DFT results

crystal; symmetry; system; method; remark; result
prereaction complex for gas-phase formation of Mo(NH2NH)I3 and HI from MoI4 and N2H4 by protonolysis; -; triplet state; ωB97X-D3(BJ); -; "H-I bond distance (bond that forms during the reaction) 2.93 angstrom; bond order (Mayer) of the H–I bond formed on going from reactants to products 0.03"
the gas-phase dissociative ionization e⁻ + GaCl2(NiPr2) → GaCl(NiPr2)⁺ + Cl + 2 e⁻; -; -; r²SCAN-D4//ωB97X-D3(BJ); not checked against measurements; 0 K thermochemical limit for the reaction 10.80 eV
3R-MoS2; -; bismuth replacing molybdenum; r²SCAN+rVV10 with HSE06 band edges; this method missed its lab check on levels; "zero-phonon line for electron capture in charge state 0 1.11 eV; Franck-Condon shift dFC for capture of an electron by a center of charge 0 0.04 eV; 300 K emission peak width (FWHM) for capture of a CBM electron by the 0 charge state 0.11 eV"
amorphous Ga2O3; -; O atom (bonded to 4 Ga at 1.86 to 2.34 Å), defect-free, quenched sample 5; HSE06 on r²SCAN geometries; "such values missed their lab check; a learned potential made the glass"; ¹⁷O C_Q -2.69 MHz
antipolar Pbca phase of HfO2 with La and Ta substituted on 6.25% and 6.25% of the cation sites, respectively; -; epitaxial constraint: polar phase (001), biaxial strain -2%, orientation of lowest energy for this phase, 1 SQS, Hf28La2Ta2O64; HSE06 on r²SCAN+rVV10 geometries; not checked against measurements; theoretical electronic band gap (counting any defect levels) 5.18 eV
alpha-cristobalite SiO2 (101) surface carrying 4.9 × 10¹⁴ single silanols/cm²; -; "band of the Si-O stretch of O bonded to Mo and Si (mixed with the Mo-O stretch of O bonded to Mo and Si; one mode per cell) at the reacting site after the step O-MoCl3(OH)* + H2O → O-MoCl2(OH)2* + HCl (earlier: MoCl5 binds at O-H and loses Cl as HCl, then H2O replaces the grafted group's Cl with OH, releasing HCl), simulation cell of 1.6 nm²"; rev-vdW-DF2; "such values missed their lab check in r2SCAN+rVV10; the product may have lower forms"; vibrational frequency in the harmonic approximation 957 cm^-1
tetragonal ordered Mg0.5Zn0.5Se; P-4m2; bromine replacing selenium, ordered phase of the alloy; HSE06; this method missed its lab check; "highest stable charge q 1 e; q_min (lowest stable charge state) 0.00 e"
dissociation of adsorbed CF3C(O)O into adsorbed CF2C(O)O and F on Ir(100); -; -; rev-vdW-DF2; -; "TS C···F distance (bond cleavage) 1.99 angstrom; absolute value of the transition-state imaginary frequency, frozen slab 256 cm^-1; net charge on the adsorbate at the saddle point (Bader partitioning) -0.85 e; ZPE correction to Ea,fwd -0.08 eV"